With DFT (r2SCAN), we obtain for RaZnPH in P3m1 a closest Zn–H contact distance of 1.71 Å, a closest Zn–P contact distance of 2.51 Å and a closest Ra–H contact distance of 2.58 Å.
Calculations on Sr$_4$AgZn$_3$ in Pmm2 with DFT (r2SCAN) yield a minimum Zn–Zn interatomic distance of 2.63 Å, a closest Ag–Zn contact distance of 2.69 Å, a closest Sr–Zn contact distance of 3.28 Å and a closest Sr–Ag contact distance of 3.35 Å.
Calculations on Pt$_3$Ga$_2$Sb in Cmcm with DFT (r2SCAN) yield a closest Pt–Ga contact distance of 2.57 Å and a closest Pt–Sb contact distance of 2.66 Å.
With DFT (r2SCAN), we obtain for Sr$_3$La$_3$Au$_4$ in Amm2 a closest La–Au contact distance of 3.19 Å, a minimum Au–Au interatomic distance of 3.23 Å and a closest Sr–Au contact distance of 3.28 Å.
Calculations on Mg$_8$RhBi$_2$ in C2/m with DFT (r2SCAN) yield a closest Mg–Rh contact distance of 2.63 Å and a closest Mg–Bi contact distance of 2.98 Å.
With DFT (r2SCAN), we obtain for Y$_6$AuZn$_5$ in Cmmm a closest Y–Zn contact distance of 3.03 Å and a closest Y–Au contact distance of 3.09 Å.
Calculations on Pd$_8$In$_2$Se in P4/mmm with DFT (r2SCAN) yield a closest Pd–Se contact distance of 2.55 Å, a closest Pd–In contact distance of 2.80 Å and a minimum Pd–Pd interatomic distance of 2.82 Å.
With DFT (r2SCAN), we obtain for LiPa$_3$U$_3$S$_8$ in R$\bar{3}$m a closest Li–S contact distance of 2.70 Å, a closest Pa–S contact distance of 2.75 Å and a closest U–S contact distance of 2.77 Å.
Calculations on Y$_4$Mg$_3$Ni$_2$ in P2/m with DFT (r2SCAN) yield a minimum Ni–Ni interatomic distance of 2.45 Å, a closest Y–Ni contact distance of 2.69 Å, a closest Mg–Ni contact distance of 2.99 Å and a minimum Mg–Mg interatomic distance of 3.07 Å.
Calculations on Cs$_2$RbMn$_3$Cl$_9$ in R$\bar{3}$m with r2SCAN+U+rVV10 yield a closest Mn–Cl contact distance of 2.50 Å, a closest Cs–Cl contact distance of 3.59 Å and a closest Rb–Cl contact distance of 3.59 Å.
With DFT (r2SCAN), we obtain for PtAu$_4$Zn$_5$ in P4/mmm a closest Pt–Zn contact distance of 2.64 Å and a closest Au–Zn contact distance of 2.73 Å.
Calculations on Y$_6$Rh$_5$Cu in Cmmm with DFT (r2SCAN) yield a closest Y–Rh contact distance of 2.94 Å and a closest Y–Cu contact distance of 2.97 Å.
With DFT (r2SCAN), we obtain for Ca$_3$Rh$_2$(SeO$_3$)$_6$ in R$\bar{3}$c a closest Se–O contact distance of 1.66 Å, a closest Rh–O contact distance of 2.03 Å and a closest Ca–O contact distance of 2.42 Å.
With DFT (r2SCAN), we obtain for BaYPuO$_6$ in P$\bar{3}$1c a closest Pu–O contact distance of 2.00 Å, a closest Y–O contact distance of 2.26 Å and a closest Ba–O contact distance of 2.72 Å.
With r2SCAN+rVV10, we obtain for Tl$_2$MnTe$_2$ in Ibam a closest Mn–Te contact distance of 2.73 Å and a closest Tl–Te contact distance of 3.37 Å.
Calculations on NaC$_{10}$NF$_{14}$ in P$\bar{1}$ with r2SCAN+rVV10 yield a closest C–F contact distance of 1.32 Å, a closest C–N contact distance of 1.40 Å and a closest Na–F contact distance of 2.28 Å.
With DFT (r2SCAN), we obtain for Ti$_3$NbN$_4$ in Pm$\bar{3}$m a closest Nb–N contact distance of 2.14 Å and a closest Ti–N contact distance of 2.14 Å.
Calculations on Rb$_2$KNaPb$_4$ in Cmcm with DFT (r2SCAN) yield a minimum Pb–Pb interatomic distance of 3.07 Å, a closest Na–Pb contact distance of 3.28 Å, a closest Rb–Pb contact distance of 3.68 Å and a closest K–Pb contact distance of 3.91 Å.
Calculations on YNiCuSn$_2$ in I$\bar{4}$m2 with DFT (r2SCAN) yield a closest Cu–Sn contact distance of 2.51 Å, a closest Ni–Sn contact distance of 2.51 Å and a closest Y–Sn contact distance of 3.35 Å.
Calculations on Y$_2$PdZn$_3$ in Pmm2 with DFT (r2SCAN) yield a minimum Zn–Zn interatomic distance of 2.49 Å, a closest Pd–Zn contact distance of 2.58 Å, a closest Y–Zn contact distance of 3.04 Å and a closest Y–Pd contact distance of 3.05 Å.
With r2SCAN+rVV10, we obtain for SrBi$_2$Sb in P4/mmm a minimum Bi–Bi interatomic distance of 3.45 Å and a closest Sr–Sb contact distance of 3.45 Å.
Calculations on RbBa$_2$NpO$_5$ in Immm with r2SCAN+U yield a closest Np–O contact distance of 2.13 Å, a closest Ba–O contact distance of 2.60 Å and a closest Rb–O contact distance of 3.28 Å.
Calculations on SrWNiP$_2$ in I$\bar{4}$m2 with DFT (r2SCAN) yield a closest Ni–P contact distance of 2.34 Å, a closest W–P contact distance of 2.34 Å and a closest Sr–P contact distance of 3.28 Å.
With DFT (r2SCAN), we obtain for VMn$_2$CoIr$_2$Ga$_2$ in P$\bar{4}$m2 a closest Co–Ga contact distance of 2.54 Å, a closest Ir–Ga contact distance of 2.54 Å, a closest Mn–Co contact distance of 2.58 Å, a closest Mn–Ir contact distance of 2.58 Å and a closest V–Mn contact distance of 2.60 Å.
With r2SCAN+rVV10, we obtain for Fr$_2$Rh$_3$Se$_4$ in Fmmm a closest Rh–Se contact distance of 2.45 Å and a closest Fr–Se contact distance of 3.66 Å.
Calculations on Sc$_2$HfZn$_3$ in P$\bar{3}$m1 with DFT (r2SCAN) yield a closest Sc–Zn contact distance of 2.86 Å and a closest Hf–Zn contact distance of 2.87 Å.
With DFT (r2SCAN), we obtain for LaIrGa in P6$_3$/mmc a closest Ir–Ga contact distance of 2.50 Å and a closest La–Ir contact distance of 3.24 Å.
With r2SCAN+rVV10, we obtain for C$_{10}$H$_8$N$_2$O$_4$ in C2/c a closest C–H contact distance of 1.08 Å, a closest C–O contact distance of 1.21 Å, a closest O–N contact distance of 1.23 Å, a minimum C–C interatomic distance of 1.38 Å and a closest C–N contact distance of 1.41 Å.
With r2SCAN+rVV10, we obtain for Sc$_3$Te$_4$ in R3m a closest Sc–Te contact distance of 2.82 Å.
Calculations on C2H8AgClN2O4 in P21/c with r2SCAN+rVV10 yield a closest N–H contact distance of 1.02 Å, a closest C–H contact distance of 1.09 Å, a closest O–Cl contact distance of 1.44 Å and a closest Ag–N contact distance of 2.15 Å.
With DFT (r2SCAN), we obtain for Y$_2$CuSi in P2$_1$/m a closest Cu–Si contact distance of 2.49 Å and a closest Y–Cu contact distance of 2.93 Å.
Calculations on V$_{12}$PdGa$_3$ in Pmmm with DFT (r2SCAN) yield a minimum V–V interatomic distance of 2.31 Å, a closest V–Pd contact distance of 2.65 Å and a closest V–Ga contact distance of 2.66 Å.